Simulation summary

Task: estimate the GGA-PBEsol result for In2AlP3 (Imm2) (remark: without LO-TO splitting).
Answer: maximum zone-center phonon frequency (no LO-TO splitting) 418 1/cm